First-principles data

We ran DFT-PBEsol on VO₂(B) in C2/m (uniaxial strain ε = -3% along [100]) and found that its density of states within about 0.4 eV of the Fermi level is 0.426 states/eV per atom, its spin polarisation near the Fermi level is 77.21 %, its largest spin moment on one atom is 1.136 μB, its energy relative to the unstrained cell is 6.183 meV/atom and its uniaxial stress, positive in tension is -5.282 GPa.

We ran DFT (LDA) on Co₁₂TaTi₃ in R3̄m (biaxially strained by +1.2% in the (0001) plane) and found that its density of states within about 0.4 eV of the Fermi level is 1.221 states/eV per atom, its energy relative to the unstrained cell is 4.848 meV/atom and its mean in-plane stress, positive in tension is 6.697 GPa.